First-principles data

crystal & symmetry & case & functional & cell spin magnetic moment [Bohr magnetons] & largest on-site spin moment [Bohr magnetons] \\
\hline
MnLiPO$_{5}$ & P$\bar{1}$ & neutral Mn-on-Li antisite, 32-atom supercell & r²SCAN & 4 & 4.147 \\